Calculated properties

Within HISS, H interstitial near the GeO2–Ge(001) interface (2.4 Å deep in the amorphous GeO2 measured from interface #1, number of O bonds 1 for charge +1 e and 1 for charge -1 e) (remark: one site in one model; the H stays a proton, with its electrons on the stack's own atoms; the same calculation in HSE06 missed its lab check) is found to have an energy of the 0/-1 charge transition level above the valence-band maximum of germanium of 0.26 eV.
Within HSE06, a Ge dangling bond (backed by three Ge) near the interface of HfO2 on Ge(001) (0.4 Å into the Ge from interface 1, the upper (001) face of Ge against HfO2) (remark: one site in one model; this method failed its lab check on Si and SiC) is found to have an energy of the 0/-1 charge transition level above the valence-band maximum of germanium of 0.08 eV.
Within TASK, Al2O3/Ge(001) interface with a nearby oxygen vacancy (defect 3.5 Å deep in amorphous Al2O3 from its interface (no. 1) with the top surface of (001)-oriented Ge, at a site bound to 3 Al) (remark: one site in one model; a metastable level in HSE06; the same calculation in HSE06 missed its lab check) is found to have an energy of the +1/0 charge transition level above the valence-band maximum of germanium of 0.58 eV.